DFT results

| crystal | symmetry | case | theory | result |
|---|---|---|---|---|
| TiCoNi2Si2 | P21/m | neutral Ni vacancy (4-fold site), 24-atom cell | GGA-PBEsol | density of electronic states g(E) within roughly 0.4 eV on either side of the Fermi level 0.690 states/eV per atom |
| (001) Fe8Al2Si surface | #12 | 5.3 Å slab | SevenNet-0 (machine-learned potential) | surface energy σ 2.29 J/m^2 |